When PbRu(PO4)2 in C2/m is calculated with DFT-r2SCAN, the mean atomic spin moment of ruthenium including its induced spin density is 2 Bohr magnetons.
When V$_3$BrCl$_7$ in Cm is calculated with DFT-HSE06, the computed E$_{gap}$ is 1.07 eV.
When Ba$_3$CdTa$_2$O$_9$ in P$\bar{3}$m1 is calculated with DFT-r2SCAN, the 5p-projected electron count per Ba site in the occupied bands is 5.9, the occupied Ba 5p band center relative to the valence band maximum is -10.58 eV, the 4d-projected electron count per Cd site in the occupied bands is 9.9, the occupied Cd 4d band center relative to the valence band maximum is -6.00 eV, the 5d-projected electron count per Ta site in the occupied bands is 2.4 and the occupied Ta 5d band center relative to the valence band maximum is -3.21 eV.
When K4Mg2PbSn in Amm2 is calculated with DFT-r2SCAN, the density of states effective mass for electrons is 0.21 m_0, the effective density of states for electrons at T = 300 K is 2.4e+18 per cm³, the E$_{CB2}$ − E$_{CB1}$ is 0.07 eV, the effective mass of holes is 0.94 m_0, the density of states effective mass of holes is 1.2 m_0 and the effective density of states in the valence band at 300 K is 3.1e+19 per cm³.
When Ca4Ga2Si5 in P2/m is calculated with DFT-r2SCAN, the density of states at the Fermi level is 0.25 per eV per atom.
When InPuF$_6$ in Fm$\bar{3}$m is calculated with DFT-r2SCAN, the m$_e$* is 6.50 m_0.
We ran r²SCAN+rVV10 shifted to the HSE06 gap on Pb$_2$PoS in R$\bar{3}$m and found that its ordinary refractive index at 589 nm is 6.72 and its refractive index at 589 nm for light polarized along c is 6.48.
When BaAg$_2$RuBr$_8$ in P$\bar{1}$ is calculated with r²SCAN+rVV10, the mean atomic volume is 28.5 Å³ per atom.
We ran DFT-r2SCAN on KFe$_2$Se$_3$ in Cmcm and found that its valence-band separation E$_{v1}$ − E$_{v2}$ within the VBM spin channel is 0.00 eV.
When Zr$_6$GaBi$_2$ in P$\bar{6}$2m is calculated with DFT-r2SCAN, the computed E$_{gap}$ is 0.00 eV.
We ran DFT-r2SCAN on ZrNi4 in Imma and found that its magnetization M is 0.02 μB/atom.
We ran DFT-r2SCAN on LiVFeSi in F$\bar{4}$3m and found that its density of states effective mass for electrons is 1.3 m_0, its effective density of states for electrons at T = 300 K is 3.5e+19 per cm³, its E$_{CB2}$ − E$_{CB1}$ is 0.83 eV, its effective mass of holes is 0.99 m_0, its density of states effective mass of holes is 4.1 m_0 and its effective density of states in the valence band at 300 K is 2.1e+20 per cm³.
When (H$_3$O)$_2$ZrF$_6$ in C2/c is calculated with r²SCAN+rVV10, the conduction-band effective mass along c is 13 m_0.
We ran DFT-r2SCAN on Pd$_2$CuAg$_6$ in C2/m and found that its real part of the dielectric function at 633 nm is -9.7 and its imaginary permittivity ε″ at 633 nm is 11.
When PdPtZn$_4$ in C2/m is calculated with DFT-r2SCAN, the shortest Pd–Zn distance is 2.67 Å, the shortest Pt–Zn distance is 2.67 Å and the NN Zn–Zn separation is 2.68 Å.
When RbKF$_6$ in C2/m is calculated with DFT-r2SCAN, the 4p-projected electron count per Rb site in the occupied bands is 6.0, the occupied Rb 4p band center relative to the valence band maximum is -7.26 eV, the 3p-projected electron count per K site in the occupied bands is 6.0, the occupied K 3p band center relative to the valence band maximum is -9.90 eV, the 2p-projected electron count per F site in the occupied bands is 5.3 and the occupied F 2p band center relative to the valence band maximum is -2.09 eV.
We ran r²SCAN+U on CoCrF$_5$ in Immm and found that its principal component of the electric field gradient at the cobalt site is 9.93 ×10²¹ V/m², its EFG asymmetry parameter η at the Co site is 0.37, its size of the Co NMR quadrupolar coupling C$_Q$ is 101 MHz, its highest Co NQR frequency is 21.3 MHz, its principal component of the electric field gradient at the chromium site is 0.63 ×10²¹ V/m² and its EFG asymmetry parameter η at the Cr site is 0.82.
When RbKPtSe$_2$ in Imm2 is calculated with r²SCAN+rVV10 shifted to the HSE06 gap, the refractive index along the a axis at 589 nm is 2.95, the refractive index along the b axis at 589 nm is 2.56 and the refractive index at 589 nm for light polarized along c is 2.08.
We ran DFT-r2SCAN on Sc$_4$GeAs$_2$P in P2/m and found that its interband part of Im ε(ω) at a photon energy of 3 eV is 13 and its interband part of Im ε(ω) at a photon energy of 5 eV is 8.1.
We ran DFT-r2SCAN on Sc3ZrPt4 in I4/mmm and found that its total DOS at the Fermi energy calculated with SOC is 0.66 per eV per atom and its E$_{coh}$ (SOC) is 5.97 eV/atom.
When Sr2Au3Sb in Fmmm is calculated with DFT-r2SCAN, the E$_{form}$ is -0.86 eV/atom.
When BiWO4F in C2/m is calculated with DFT-r2SCAN, the density of states effective mass for electrons is 2.9 m_0, the effective density of states for electrons at T = 300 K is 1.2e+20 per cm³, the E$_{CB2}$ − E$_{CB1}$ is 0.33 eV, the effective mass of holes is 2.1 m_0, the density of states effective mass of holes is 3.1 m_0 and the effective density of states in the valence band at 300 K is 1.4e+20 per cm³.
We ran DFT-r2SCAN on YWMnSi$_2$ in I$\bar{4}$m2 and found that its NN Si–Si separation is 2.43 Å, its shortest Mn–Si distance is 2.49 Å, its shortest W–Si distance is 2.49 Å and its shortest Y–Si distance is 3.04 Å.
When ZrMnNi in Amm2 is calculated with DFT-r2SCAN, the mean atoms-in-molecules (AIM) basin volume for Zr is 15.2 Å³, the mean atoms-in-molecules (AIM) basin volume for Mn is 14.9 Å³ and the mean atoms-in-molecules (AIM) basin volume for Ni is 15.6 Å³.